compound & symmetry & case & functional & remark & result & observed \\
\hline
CoRhAl$_2$ & #123 & - & PBE & - & electronic density of states near the Fermi level (within about 0.2 eV) 0.332 states/eV per atom; mean Fermi velocity ⟨v$_F$⟩ 3.755 10⁵ m/s; spin polarization around the Fermi energy 33.28 %; maximum local spin moment 0.327 μ_B & - \\
ordered GaSe$_{0.5}$S$_{0.5}$ & #160 & nanosheet, 1-layer & PBE+D3(BJ) & doubtful & CBM depth below vacuum 3.70 eV & - \\
(110)-oriented CoFe$_3$ surface & #123 & slab thickness = 5.9 Å & MACE-MPA-0 (machine-learned potential) & - & surface energy per unit area 2.45 J/m2 & - \\
Sn$_3$PbO$_4$ & #107 & - & revPBE+D3(BJ) & doubtful: it includes the strain energy of another functional's geometry & mixing energy relative to PbO and SnO in the P4/nmm structure -10.14 meV/atom & - \\
(010)-oriented Fe$_2$SbAsS$_2$ surface & #2 & slab thickness = 10.8 Å & revPBE & doubtful: it includes the strain energy of another functional's geometry & surface energy per unit area 0.87 J/m2 & - \\
MnFeB$_2$ & #31 & - & PBEsol & without LO-TO splitting & top zone-centre optical mode 780 cm^-1 & - \\
(11$\bar{2}$0)-oriented In$_4$GaAs$_4$Sb surface & #160 & slab thickness = 6.5 Å & PBEsol & - & calculated bandgap 0.28 eV & - \\
BaCr$_2$As$_2$ & #139 & - & PBEsol & not the ground state & total magnetic moment per atom 0.93 μB/atom & - \\
Sb$_2$NbAsO$_{10}$ & #38 & - & LDA & - & effective mass of electrons 0.44 m0 & - \\
ordered Hf$_{0.5}$Zr$_{0.5}$O$_2$ & #65 & - & MACE-MPA-0+D3(BJ) (machine-learned potential) & - & average volume per atom 12.9 A^3/atom & - \\
SnSi$_5$C$_4$Ge$_2$ & #1 & neutral Si vacancy (site 2 of 5), 24-site supercell, all Δμ = 0 relative to the elemental phases & revTPSS & doubtful: it includes the strain energy of another functional's geometry & energy of formation -0.63 eV & - \\
(001)-oriented ordered Ge$_{0.5}$Si$_{0.5}$O$_2$ surface & #4 & slab thickness = 7.0 Å & PBE0@PBE & - & VBM depth below vacuum 9.90 eV & - \\
ScInGa2O6 & R3 & - & SevenNet-0 (machine-learned potential) & - & single-crystal elastic constant C44 54.53 GPa; Γ-point frequency of the computational cell's topmost phonon branch 613.3 cm^-1; mixing energy relative to ScIn$_3$O$_6$ and ScGa$_3$O$_6$ in the R3 structure 11.80 meV/atom; Poisson's ratio from the Hill-averaged bulk and shear moduli 0.328; longitudinal sound speed in the polycrystalline material 6.482 km s⁻¹; transverse acoustic velocity v$_T$ in polycrystalline form 3.280 km s⁻¹ & - \\
BiSb$_3$Se$_4$Te$_2$ & - & neutral Sb vacancy (site 3 of 3) in a sheet, supercell size: 20 atoms & r²SCAN & doubtful & net spin magnetic moment per cell 0.333 μ_B; maximum local spin moment 0.030 μ_B & - \\
(111)-oriented bcc Au surface & - & slab thickness = 3.7 Å & PBE+SOC & - & vacuum work function 5.03 eV & Au (fcc, Fm-3m): work function = 5.26 eV (single crystal, (111) face) \\
GaAl2N3 & P3m1 & neutral Al-on-Ga antisite, under +2% of biaxial strain in the (0001) plane ({111} on the underlying cubic axes), 24-atom cell, from the pure elements & PBE & - & energy of formation -1.82 eV & - \\
K4I3Cl & Pm-3m & - & PBEsol & - & calculated bandgap 4.04 eV & - \\
monoclinic InGaAl2Sb4 & #8 & (010) surface, thickness t = 6.6 Å & LAK & - & CBM depth below vacuum 4.63 eV & - \\
(001)-oriented diamond cubic Si surface & #227 & slab thickness 8.2 Å, H-passivated & PBEsol & - & VBM depth below vacuum 5.13 eV & - \\
(111)-oriented fluorite-type LuH$_2$ surface & - & slab thickness = 11.6 Å & PBE+D3 & doubtful: it includes the strain energy of another functional's geometry & surface energy per unit area 1.24 J/m2 & - \\
Li$_3$SbTe$_4$ & #215 & - & HSE06 & - & calculated gap between the highest occupied and lowest unoccupied levels 1.595 eV & - \\
TiReFeCo & #99 & - & PET-OMat-S (machine-learned potential) & without LO-TO splitting & top zone-centre optical mode 267 cm^-1 & - \\
InGa5P6 & P3m1 & - & HSE06@PBE & - & calculated widest DOS gap near the Fermi level E$_F$ 1.688 eV; calculated gap between the highest occupied and lowest unoccupied levels 1.688 eV & - \\
Y$_2$TaNbO$_8$ & #5 & neutral O vacancy (site 4 of 4), 24-site supercell, all Δμ = 0 relative to the elemental phases & SevenNet-0 (machine-learned potential) & - & energy of formation 6.09 eV & - \\
1T-PtTe$_2$ & - & neutral Pt vacancy, supercell size: 27 atoms & PBE+D3(BJ) & - & average outward displacement of the defect's nearest neighbors 0.080 Å; maximum atomic displacement in the host lattice 0.080 Å & - \\
ordered Ta$_{0.75}$Nb$_{0.25}$C & #187 & Cl atom occupying a C lattice site (next to 5 Ta), substitution level 1/16 & rSCAN & doubtful: it includes the strain energy of another functional's geometry & energy of substitution 3.02 eV & - \\
SnGeO4 & Pmn21 & - & SevenNet-0 (machine-learned potential) & - & average volume per atom 11.1 A^3/atom & - \\
Ga$_3$SeS$_2$ & #12 & nanosheet, 1-layer & HSE06@PBE & - & CBM depth below vacuum 3.46 eV & - \\
(111)-oriented Mg$_3$P$_2$ surface & #224 & slab thickness = 10.4 Å & HSE06@PBE & - & VBM depth below vacuum 4.62 eV & - \\
delta-WN & P-6m2 & (11-20) surface, 7.1 Å film & PBEsol & - & electronic density of states near the Fermi level (within about 0.2 eV) 0.648 states/eV per atom & - \\
(110)-oriented alpha-Sn surface & #227 & slab thickness 14.1 Å, H-passivated & LDA & doubtful: it includes the strain energy of another functional's geometry & surface energy referenced to the bulk and molecular H$_2$ 0.416 J/m2 & - \\
(110)-oriented L10 AuCu surface & - & slab thickness = 4.0 Å & PBEsol & - & vacuum work function 5.09 eV & - \\